First-principles data

Pb2MgS2Se in No. 71
functional: HSE
mean atomic volume: 24 Å³ per atom

MgAg3 in P63/mmc
functional: LDA
density of states N(E) averaged over approximately E_F ± 0.2 eV: 0.265 states/eV per atom